trigonal GaB3N3As (space group P3m1) | SevenNet-l3i5 (machine-learned potential) | lowest zone-center optical phonon frequency (negative if imaginary) -337.5 cm^-1
orthorhombic Rb4AgI5 (space group Immm) | PET-OMat-S+D3(BJ) (machine-learned potential) | lowest zone-center optical phonon frequency (negative if imaginary) -55.84 cm^-1